Ag₂SbS₃ [Imm2], (010)-oriented surface, 11.8 Å film | r²SCAN+SOC (remark: doubtful: the cell's symmetry or starting geometry may have kept it from a lower structure) | density of electronic states g(E) within roughly 0.2 eV on either side of the Fermi level 0.196 states/eV per atom
Sc₃Co₂Pd [P4/mmm], (110)-oriented surface, 4.4 Å film | BEEF-vdW | density of electronic states g(E) within roughly 0.2 eV on either side of the Fermi level 0.936 states/eV per atom | spin polarization P close to the Fermi level -18.80 % | max. atomic spin moment ms 0.213 μ_B
Ti₂RuCoSi₂ [Pmn2₁], (100)-oriented surface, 7.6 Å film | r²SCAN+rVV10 | density of electronic states g(E) within roughly 0.2 eV on either side of the Fermi level 0.765 states/eV per atom
V₃Mo, thin (100)-oriented layer, about 9 Å thick ({100} on the underlying cubic axes), with Ta for the outermost V | DFT-HSE06 | density of electronic states g(E) within roughly 0.2 eV on either side of the Fermi level 0.791 states/eV per atom
MgPt₅Ag₂ [I4/mmm], (100)-oriented surface, 5.9 Å film | DFT-r2SCAN | density of electronic states g(E) within roughly 0.2 eV on either side of the Fermi level 0.846 states/eV per atom
Pt₃Pd₂, thin (110)-oriented layer, about 8 Å thick ({100} on the underlying cubic axes), with Au for the outermost Pd | HISS | density of electronic states g(E) within roughly 0.2 eV on either side of the Fermi level 0.768 states/eV per atom
Pt₈Al, thin (100)-oriented layer, about 8 Å thick ({110} on the underlying cubic axes), with Pd for the outermost Pt | rev-vdW-DF2 | density of electronic states g(E) within roughly 0.2 eV on either side of the Fermi level 1.274 states/eV per atom
ZrPtSi2 [Cmcm], (001) surface, 3.9 Å film | DFT-HSE06 | density of electronic states g(E) within roughly 0.2 eV on either side of the Fermi level 0.386 states/eV per atom
TiNbMo₄Ru₂ [R-3m] | HSE12s | density of electronic states g(E) within roughly 0.2 eV on either side of the Fermi level 0.784 states/eV per atom
Au₄In₂Sb [R-3m], (11-20)-oriented surface, 3.6 Å film | HSE12 | density of electronic states g(E) within roughly 0.2 eV on either side of the Fermi level 0.405 states/eV per atom
CoFe₂Se₄ [C2/m], (010)-oriented surface, 3.5 Å film | BEEF-vdW (remark: doubtful) | density of electronic states g(E) within roughly 0.2 eV on either side of the Fermi level 0.523 states/eV per atom | spin polarization P close to the Fermi level 30.30 % | max. atomic spin moment ms 1.921 μ_B
YNb₂O₆ [C2/m], (010)-oriented surface, 5.7 Å film | HISS | density of electronic states g(E) within roughly 0.2 eV on either side of the Fermi level 0.204 states/eV per atom
Ti₂PS₂ [R-3m], 2D sheet, 3 layers | vdW-DF3-opt2 | density of electronic states g(E) within roughly 0.2 eV on either side of the Fermi level 0.466 states/eV per atom
Fe₂PtNi [I-4m2] | vdW-DF2 | density of electronic states g(E) within roughly 0.2 eV on either side of the Fermi level 0.892 states/eV per atom | avg. Fermi velocity vF 3.004 10⁵ m/s | spin polarization P close to the Fermi level -65.68 % | max. atomic spin moment ms 2.737 μ_B
IrCo₄ [I4/m] | DFT-PBEsol | density of electronic states g(E) within roughly 0.2 eV on either side of the Fermi level 1.647 states/eV per atom | spin polarization P close to the Fermi level -4.60 % | max. atomic spin moment ms 1.220 μ_B
Mg₄Sc₅Ni [P4/mmm], (110)-oriented surface, 9.0 Å film | DFT-PBEsol | density of electronic states g(E) within roughly 0.2 eV on either side of the Fermi level 1.273 states/eV per atom | spin polarization P close to the Fermi level 4.77 % | max. atomic spin moment ms 0.116 μ_B
RuNi2Cu [P-6m2], (11-20) surface, 3.8 Å film | DFT-HSE06 | density of electronic states g(E) within roughly 0.2 eV on either side of the Fermi level 0.286 states/eV per atom | spin polarization P close to the Fermi level 12.07 % | max. atomic spin moment ms 1.693 μ_B
W₂Mo [Cmcm], (001)-oriented surface, 11.1 Å film | DFT-r2SCAN (remark: doubtful) | density of electronic states g(E) within roughly 0.2 eV on either side of the Fermi level 0.621 states/eV per atom
Ca3Pt4Ga2 [C2/m], (001) surface, 16.9 Å film | HSEsol (remark: doubtful) | density of electronic states g(E) within roughly 0.2 eV on either side of the Fermi level 0.365 states/eV per atom
Ba₄Sr₃Ca₂ [C2/m], (010)-oriented surface, 13.3 Å film | vdW-DF3-opt2 | density of electronic states g(E) within roughly 0.2 eV on either side of the Fermi level 1.467 states/eV per atom
SrAuCuGe₂ [I-4m2], (100)-oriented surface, 10.9 Å film | HSEsol (remark: doubtful) | density of electronic states g(E) within roughly 0.2 eV on either side of the Fermi level 0.393 states/eV per atom
NbNi₄Al₅ [P4/mmm], (110)-oriented surface, 8.1 Å film | DFT-HSE06 | density of electronic states g(E) within roughly 0.2 eV on either side of the Fermi level 0.389 states/eV per atom
MgZnIn, (11-20) film, about 9 Å thick, with Sn for the outermost In | WC | density of electronic states g(E) within roughly 0.2 eV on either side of the Fermi level 0.494 states/eV per atom
Fe₂Ir₃Zn [P4/mmm], (101)-oriented surface, 7.8 Å film | DFT-r2SCAN | density of electronic states g(E) within roughly 0.2 eV on either side of the Fermi level 0.879 states/eV per atom | spin polarization P close to the Fermi level 16.43 % | max. atomic spin moment ms 3.145 μ_B
CoPt2Al4 [R-3m] | r²SCAN+SOC (remark: doubtful: the average over energy may be far from the value at the Fermi level itself, and can even change the other way) | density of electronic states g(E) within roughly 0.2 eV on either side of the Fermi level 0.154 states/eV per atom
Ti₃WCo₂ [P4/mmm] | DFT-PBEsol | density of electronic states g(E) within roughly 0.2 eV on either side of the Fermi level 0.884 states/eV per atom | modulus of rigidity (Hill average) 58.65 GPa | E_Hill 159.9 GPa | elastic stiffness constant C11 260.4 GPa | elastic stiffness constant C12 203.8 GPa | elastic stiffness constant C13 129.5 GPa
CaLa4Y [P4/mmm], (110) surface, 10.4 Å film | DFT-PBEsol | density of electronic states g(E) within roughly 0.2 eV on either side of the Fermi level 1.750 states/eV per atom
Nb₂Fe [I4/mmm], (100)-oriented surface, 7.8 Å film | DFT-HSE06 | density of electronic states g(E) within roughly 0.2 eV on either side of the Fermi level 0.564 states/eV per atom | spin polarization P close to the Fermi level 6.52 % | max. atomic spin moment ms 3.188 μ_B
YScAu₂Ga₂ [P-3m1] | DFT-HSE06 | density of electronic states g(E) within roughly 0.2 eV on either side of the Fermi level 0.282 states/eV per atom
HfTiMoNi, (110) film, about 9 Å thick, with Pt for the outermost Ni | HISS | density of electronic states g(E) within roughly 0.2 eV on either side of the Fermi level 0.494 states/eV per atom
TaMn₂Si [Fm-3m], (110)-oriented surface, 4.1 Å film | DFT-HSE06 | density of electronic states g(E) within roughly 0.2 eV on either side of the Fermi level 0.248 states/eV per atom | spin polarization P close to the Fermi level -29.15 % | max. atomic spin moment ms 3.275 μ_B
Ta5Rh4Pt [P4/mmm], (110) surface, 8.0 Å film | vdW-DF3-opt1 | density of electronic states g(E) within roughly 0.2 eV on either side of the Fermi level 0.961 states/eV per atom